Relaxed structures from a DFT study of one Cs atom on free-standing monolayer 1H-MoTe2 with O in place of one Te of the upper face

They can include metastable forms and reference structures, such as a clean host or a free molecule. Learned potentials proposed many of the starting structures, and made any amorphous part.

A slab (CsMo21OTe41, net moment 1 μB), relaxed in r2SCAN+rVV10:
64
Lattice="15.928 3.0653 0 -10.6187 12.2614 0 0 0 18" pbc="T T F"
Te 5.304 15.315 6.1
Te -1.784 3.038 6.439
Te 1.788 3.031 6.445
Te 12.393 3.09 6.439
Te 0.003 6.124 6.442
Te -5.309 9.197 6.441
Te -7.086 12.282 6.438
Te -0.007 12.264 6.441
Te 3.554 12.261 6.426
Te 7.051 12.266 6.429
Te 5.325 3.073 6.457
Te 8.849 3.072 6.471
Te -3.546 6.125 6.467
Te 3.543 6.125 6.473
Te 7.078 6.137 6.485
Te 10.602 6.143 6.457
Te -1.768 9.193 6.467
Te 1.775 9.195 6.465
Te 5.305 9.19 6.459
Te 8.836 9.207 6.472
Te -3.541 12.265 6.46
Mo 1.582 0.895 8.136
Mo 14.339 3.972 8.135
Mo 5.299 13.473 8.129
Mo 5.312 1.041 8.247
Mo 0.001 4.061 8.213
Mo 12.373 7.132 8.25
Mo -7.099 10.222 8.211
Mo -3.552 10.222 8.25
Mo 0.008 10.231 8.25
Mo 3.556 10.232 8.247
Mo 1.784 13.289 8.21
Mo 3.558 4.068 8.254
Mo 7.081 4.086 8.271
Mo 10.622 4.112 8.25
Mo -1.761 7.136 8.251
Mo 1.762 7.143 8.256
Mo -5.319 7.167 8.255
Mo 5.303 7.163 8.271
Mo 8.851 7.167 8.271
Mo 7.05 10.24 8.251
Mo -1.766 13.283 8.255
O 5.302 15.312 9.088
Te -1.73 2.96 9.977
Te 1.732 2.951 9.974
Te 12.491 3.08 9.975
Te -3.54 6.12 10.039
Te 0 6.088 10.035
Te -5.339 9.218 10.034
Te -1.769 9.194 10.033
Te 1.778 9.206 10.039
Te 8.831 9.23 10.049
Te -7.178 12.274 9.975
Te -3.549 12.263 10.044
Te 0.027 12.279 10.034
Te 3.596 12.35 9.984
Te 7.008 12.359 9.983
Te 5.31 3.058 10.063
Te 8.871 3.065 10.051
Te 3.527 6.112 10.05
Te 7.078 6.138 10.06
Te 10.621 6.135 10.062
Te 5.301 9.212 10.058
Cs -0.002 0.006 11.9

A slab (CsMo21OTe41, net moment 1 μB), relaxed in r2SCAN+rVV10:
64
Lattice="15.928 3.0653 0 -10.6187 12.2614 0 0 0 18" pbc="T T F"
Te 5.34 15.278 6.086
Te 1.741 3.009 6.433
Te -0.036 6.109 6.439
Te -5.325 9.179 6.435
Te -7.088 12.25 6.419
Te 7.049 12.226 6.428
Te -0.022 12.266 6.439
Te 3.542 12.26 6.432
Te -1.848 3.022 6.468
Te 5.275 3.048 6.454
Te 8.798 3.059 6.46
Te 12.369 3.123 6.481
Te -3.579 6.128 6.45
Te 3.499 6.097 6.479
Te 7.034 6.109 6.494
Te 10.553 6.139 6.456
Te -1.792 9.183 6.471
Te 1.75 9.187 6.471
Te 5.277 9.166 6.459
Te 8.814 9.183 6.481
Te -3.56 12.256 6.471
Mo 1.615 0.869 8.13
Mo 14.425 3.922 8.127
Mo 5.322 13.448 8.132
Mo -0.027 4.053 8.212
Mo -7.106 10.205 8.211
Mo 3.544 10.219 8.25
Mo 1.762 13.28 8.212
Mo 5.266 1.02 8.25
Mo 3.501 4.025 8.253
Mo 7.024 4.046 8.276
Mo 10.513 4.125 8.264
Mo -1.799 7.118 8.253
Mo 1.722 7.126 8.258
Mo 5.259 7.14 8.275
Mo 8.806 7.144 8.28
Mo -5.332 7.164 8.259
Mo 12.284 7.176 8.257
Mo -3.581 10.205 8.253
Mo -0.018 10.232 8.253
Mo 7.023 10.206 8.255
Mo -1.779 13.282 8.26
O -10.559 12.195 9.117
Te -1.789 2.943 9.944
Te 12.471 3.109 9.936
Te 1.683 2.923 9.979
Te -0.038 6.071 10.04
Te 3.48 6.081 10.048
Te -5.358 9.204 10.046
Te -1.791 9.184 10.034
Te 1.753 9.196 10.037
Te -7.191 12.241 9.993
Te -3.571 12.253 10.04
Te 0.013 12.28 10.042
Te 3.585 12.348 9.98
Te 7.006 12.325 9.99
Te 5.256 3.032 10.071
Te 8.813 3.048 10.077
Te -3.573 6.128 10.064
Te 7.03 6.108 10.063
Te 10.572 6.135 10.084
Te 5.272 9.188 10.067
Te 8.808 9.211 10.052
Cs 15.872 3.059 11.914

A slab (CsMo21OTe41, net moment 1 μB), relaxed in r2SCAN+rVV10:
64
Lattice="15.928 3.0653 0 -10.6187 12.2614 0 0 0 18" pbc="T T F"
Cs 5.315 12.761 5.603
Te -0.003 0.081 8.364
Te -1.791 3.08 8.724
Te 1.79 3.072 8.732
Te 12.415 3.084 8.737
Te -0.01 6.134 8.748
Te -7.103 12.279 8.737
Te 5.324 3.064 8.77
Te 8.866 3.055 8.792
Te -3.553 6.132 8.788
Te 3.535 6.118 8.793
Te 7.092 6.111 8.808
Te 10.62 6.121 8.766
Te 5.306 9.144 8.772
Te -5.324 9.189 8.759
Te -1.775 9.196 8.791
Te 1.753 9.169 8.765
Te 8.859 9.163 8.774
Te 3.567 12.219 8.81
Te 7.026 12.22 8.826
Te -3.55 12.257 8.787
Te 0 12.255 8.759
Mo 1.589 0.959 10.429
Mo 14.337 4.039 10.426
Mo 5.286 13.628 10.426
Mo -0.006 4.071 10.515
Mo -7.093 10.239 10.528
Mo 1.775 13.302 10.526
Mo 5.274 1.034 10.557
Mo 3.545 4.055 10.562
Mo 7.087 4.06 10.585
Mo 10.664 4.093 10.56
Mo -1.765 7.135 10.569
Mo 1.739 7.137 10.572
Mo 5.307 7.128 10.589
Mo 8.884 7.137 10.588
Mo 12.384 7.128 10.559
Mo -5.334 7.159 10.576
Mo 3.532 10.116 10.571
Mo 7.079 10.109 10.579
Mo -3.569 10.207 10.571
Mo 0.017 10.224 10.571
Mo -1.756 13.266 10.573
O -0.004 0.103 11.389
Te 6.957 12.334 12.244
Te -1.722 2.97 12.301
Te 1.718 2.961 12.296
Te 12.547 3.086 12.292
Te -7.227 12.283 12.293
Te 3.636 12.33 12.252
Te 5.3 3.045 12.376
Te 8.896 3.052 12.362
Te -3.542 6.115 12.355
Te -0.011 6.08 12.358
Te 3.515 6.094 12.363
Te 7.093 6.109 12.374
Te 10.651 6.108 12.382
Te -5.365 9.216 12.361
Te -1.775 9.195 12.353
Te 1.757 9.177 12.384
Te 5.298 9.166 12.396
Te 8.855 9.183 12.397
Te -3.568 12.261 12.354
Te 0.043 12.278 12.358

A slab (CsMo21OTe41, net moment 1 μB), relaxed in r2SCAN+rVV10:
64
Lattice="15.928 3.0653 0 -10.6187 12.2614 0 0 0 18" pbc="T T F"
Cs 1.847 13.467 5.659
Te -10.534 12.247 8.311
Te 1.797 3.04 8.679
Te -1.787 3.058 8.723
Te 5.324 3.078 8.71
Te 8.844 3.087 8.715
Te 0.018 6.134 8.701
Te 3.551 6.126 8.737
Te -3.524 6.159 8.709
Te 10.602 6.174 8.722
Te -5.269 9.209 8.696
Te -1.739 9.205 8.734
Te 1.802 9.21 8.728
Te 5.333 9.19 8.721
Te 8.869 9.215 8.744
Te -7.031 12.279 8.666
Te -3.512 12.281 8.729
Te 0.016 12.285 8.721
Te 3.621 12.278 8.713
Te 7.11 12.258 8.68
Te 12.425 3.184 8.768
Te 7.085 6.14 8.753
Mo 1.669 0.898 10.37
Mo 14.501 3.954 10.379
Mo 5.391 13.496 10.381
Mo 5.316 1.045 10.501
Mo -3.581 4.143 10.513
Mo 0.033 4.073 10.466
Mo 3.547 4.052 10.505
Mo 7.075 4.075 10.53
Mo 10.553 4.147 10.525
Mo -1.745 7.144 10.513
Mo -5.273 7.193 10.519
Mo 1.775 7.156 10.514
Mo 5.31 7.165 10.533
Mo 8.854 7.175 10.54
Mo -7.055 10.24 10.463
Mo -3.524 10.235 10.513
Mo 0.038 10.249 10.514
Mo 3.59 10.238 10.508
Mo 7.076 10.244 10.511
Mo -1.739 13.315 10.519
Mo 1.823 13.316 10.463
O -10.493 12.23 11.344
Te 1.734 2.927 12.235
Te -1.726 2.959 12.205
Te 12.541 3.149 12.193
Te -7.156 12.278 12.247
Te 3.659 12.393 12.231
Te 7.051 12.372 12.25
Te 5.3 3.057 12.324
Te 8.858 3.077 12.341
Te 0.019 6.088 12.298
Te 3.529 6.103 12.306
Te 7.08 6.135 12.323
Te -3.516 6.153 12.327
Te 10.631 6.165 12.339
Te -5.311 9.238 12.303
Te -1.738 9.209 12.297
Te 1.808 9.222 12.303
Te 5.326 9.221 12.325
Te 8.859 9.246 12.31
Te -3.528 12.282 12.301
Te 0.073 12.314 12.293

A slab (CsMo21OTe41, net moment 1 μB), relaxed in r2SCAN+rVV10:
64
Lattice="15.928 3.0653 0 -10.6187 12.2614 0 0 0 18" pbc="T T F"
Te 7.132 12.178 5.89
Cs 15.836 3.145 6.659
Te 8.701 3.03 8.316
Te -3.553 6.332 8.319
Te -7.089 12.281 8.342
Te 1.691 3.014 8.438
Te 12.299 2.994 8.38
Te 5.253 3.082 8.441
Te -1.727 3.247 8.375
Te 3.513 6.147 8.426
Te 7.09 6.146 8.432
Te 0.008 6.279 8.401
Te 5.313 9.201 8.425
Te 8.876 9.176 8.391
Te -5.325 9.252 8.417
Te -1.764 9.278 8.404
Te 1.806 9.294 8.425
Te -3.581 12.274 8.413
Te -0.063 12.286 8.408
Te 3.579 12.374 8.422
Te 10.735 6.093 8.514
Te 7.07 12.277 8.558
O -10.527 12.26 9.959
Mo 1.793 0.892 10.187
Mo 10.385 3.842 10.206
Mo 3.475 4.09 10.212
Mo 7.065 4.09 10.215
Mo 0.027 4.27 10.2
Mo -3.426 4.465 10.2
Mo 12.775 4.928 10.194
Mo -5.327 7.191 10.209
Mo 5.295 7.156 10.216
Mo 8.882 7.169 10.212
Mo -1.801 7.259 10.208
Mo 1.774 7.252 10.212
Mo 7.127 10.145 10.217
Mo -3.539 10.247 10.216
Mo -7.049 10.315 10.219
Mo -0.012 10.278 10.215
Mo 3.589 10.305 10.216
Mo 1.72 13.227 10.208
Mo -5.347 13.273 10.216
Mo -1.837 13.324 10.215
Mo 5.317 13.446 10.196
Te 10.747 6.088 11.895
Te 7.054 12.295 11.946
Te 1.672 2.983 11.966
Te 12.332 3.008 12.019
Te 5.248 3.081 11.987
Te -1.721 3.224 12.015
Te 3.508 6.141 12.002
Te 7.094 6.148 11.999
Te 0.006 6.265 12.013
Te -5.329 9.245 12.012
Te 5.312 9.206 12.007
Te 8.884 9.178 12.036
Te -1.763 9.272 12.024
Te 1.806 9.295 12.003
Te -3.584 12.275 12.018
Te -0.052 12.292 12.02
Te 3.597 12.395 12.009
Te 8.714 3.034 12.11
Te -3.548 6.318 12.092
Te -7.12 12.297 12.065

A slab (CsMo21OTe41, net moment 1 μB), relaxed in r2SCAN+rVV10:
64
Lattice="15.928 3.0653 0 -10.6187 12.2614 0 0 0 18" pbc="T T F"
Te -10.481 12.174 6.137
Te 8.731 2.985 6.441
Te -3.506 6.249 6.435
Te 12.337 2.963 6.518
Te 5.282 3.054 6.529
Te -1.696 3.157 6.531
Te 3.545 6.115 6.549
Te 0.036 6.219 6.498
Te 8.901 9.137 6.525
Te -5.284 9.178 6.492
Te -1.736 9.216 6.526
Te 1.825 9.238 6.542
Te 5.344 9.17 6.53
Te -7.033 12.239 6.454
Te -3.554 12.233 6.518
Te -0.046 12.235 6.495
Te 7.128 12.194 6.462
Te 1.739 2.984 6.557
Te 10.757 6.039 6.647
Te 7.115 6.101 6.552
Te 3.611 12.321 6.557
Mo 1.726 0.788 8.22
Mo 5.494 13.422 8.222
Mo 10.39 3.803 8.342
Mo 3.53 4.05 8.326
Mo 7.074 4.039 8.335
Mo 0.053 4.251 8.326
Mo -3.415 4.412 8.339
Mo 12.78 4.877 8.338
Mo -5.273 7.149 8.314
Mo 5.332 7.127 8.337
Mo 8.897 7.117 8.338
Mo -1.762 7.186 8.328
Mo 1.787 7.192 8.335
Mo -7.053 10.197 8.263
Mo -3.536 10.199 8.312
Mo 0.015 10.24 8.328
Mo 3.617 10.234 8.324
Mo 7.131 10.175 8.312
Mo 1.679 13.179 8.326
Mo -5.311 13.265 8.312
Mo -1.807 13.266 8.33
O -10.346 12.097 9.118
Te 1.713 2.909 10.039
Te 10.752 6.047 10.032
Te 3.66 12.378 10.041
Te 5.273 3.037 10.122
Te -1.694 3.184 10.148
Te 3.54 6.104 10.119
Te 7.113 6.102 10.122
Te -5.321 9.2 10.096
Te -1.75 9.223 10.118
Te 1.829 9.25 10.118
Te 5.352 9.185 10.121
Te 8.895 9.164 10.118
Te -7.1 12.212 10.092
Te -3.574 12.225 10.118
Te 7.117 12.265 10.085
Te 12.322 2.949 10.159
Te 8.717 2.972 10.23
Te 0.033 6.222 10.162
Te -3.523 6.278 10.218
Te -0.049 12.232 10.161
Cs 15.904 3.072 11.863

A slab (CsMo21OTe41, net moment 1 μB), relaxed in r2SCAN+rVV10:
64
Lattice="15.928 3.0653 0 -10.6187 12.2614 0 0 0 18" pbc="T T F"
Cs 13.955 4.225 5.593
Te -10.415 12.138 8.213
Te 8.756 2.963 8.62
Te -3.476 6.239 8.612
Te -6.988 12.229 8.612
Te 7.159 12.163 8.62
Te 12.359 2.93 8.721
Te 1.779 2.977 8.721
Te 5.315 3.042 8.7
Te -1.658 3.156 8.735
Te 3.573 6.101 8.724
Te 7.144 6.085 8.728
Te 0.071 6.208 8.675
Te 5.371 9.148 8.698
Te 8.934 9.119 8.694
Te -5.253 9.162 8.658
Te -1.706 9.196 8.705
Te 1.852 9.22 8.718
Te -3.518 12.21 8.69
Te -0.018 12.209 8.672
Te 3.638 12.292 8.72
Te 10.788 6.02 8.824
Mo 1.746 0.768 10.364
Mo -7.028 10.183 10.416
Mo 5.523 13.417 10.366
Mo 10.414 3.785 10.52
Mo 3.56 4.034 10.496
Mo 7.104 4.022 10.509
Mo 0.098 4.235 10.501
Mo -3.391 4.4 10.516
Mo 12.805 4.863 10.518
Mo -5.244 7.135 10.484
Mo 5.361 7.111 10.508
Mo 8.93 7.102 10.509
Mo -1.73 7.165 10.504
Mo 1.817 7.178 10.511
Mo -3.51 10.179 10.485
Mo 0.045 10.22 10.505
Mo 3.647 10.217 10.492
Mo 7.161 10.153 10.474
Mo 1.716 13.147 10.501
Mo -5.274 13.249 10.476
Mo -1.777 13.244 10.505
O -10.331 12.087 11.204
Te 1.74 2.858 12.205
Te 10.783 6.029 12.213
Te -7.097 12.204 12.24
Te 7.126 12.266 12.232
Te 3.719 12.379 12.206
Te 12.365 2.93 12.329
Te 5.298 3.015 12.294
Te -1.659 3.159 12.317
Te 3.569 6.084 12.294
Te 7.143 6.087 12.294
Te 0.067 6.2 12.34
Te -5.308 9.19 12.264
Te -1.724 9.205 12.295
Te 1.865 9.238 12.295
Te 5.384 9.174 12.292
Te 8.921 9.153 12.289
Te -3.551 12.205 12.292
Te -0.014 12.214 12.339
Te 8.746 2.952 12.407
Te -3.496 6.263 12.394
